First-principles data

Q: What does r2SCAN+D3 give for BiSbTeSe2 (space group No. 160)?
A: The volume is 30 Å^3/atom.

Q: What does r2SCAN, from the optical spectrum give for LuIrGe (space group No. 62) (wavelength: 633, thickness: 10)?
A: The free-carrier plasma frequency ωp is 2.48 eV.